DFT results

otherwise H-passivated diamond(001)-2×1, reaction Cl* → Cl(g) (desorption of a radical) at a surface C atom, H adsorbed on a neighbouring C atom, 1.01 nm² slab cell | ωB97M-V//r2SCAN+rVV10 (remark: not checked against measurements) | calculated desorption energy: 4.17 eV
otherwise clean GaSb(110), reaction Al(CH3)2* → AlCH3* + CH3(g) (desorption of a radical) at a surface Sb atom, 1.58 nm² cell | r2SCAN+rVV10 (remark: not checked against measurements; includes a rearrangement of the surface) | calculated desorption energy: 2.67 eV
otherwise clean InSb(110) surface, reaction Cl* → Cl(g) (desorption of a radical) at a surface In atom, one Sb neighbor left uncapped, A_cell = 1.80 nm² | rev-vdW-DF2//r2SCAN+rVV10 (remark: not checked against measurements) | calculated desorption energy: 2.82 eV
otherwise H-covered 3C-SiC(001)-2×1, reaction Cl* → Cl(g) (desorption of a radical) at a surface Si atom, a neighbouring Si bears H, 1.52 nm² cell | RPBE//r2SCAN+rVV10 (remark: not checked against measurements) | calculated desorption energy: 3.97 eV
otherwise H-covered diamond(111), reaction NH2* → NH2(g) (desorption of a radical) at a surface C atom, a neighbouring C bears H, 0.88 nm² cell | rev-vdW-DF2//r2SCAN+rVV10 (remark: not checked against measurements) | calculated desorption energy: 3.83 eV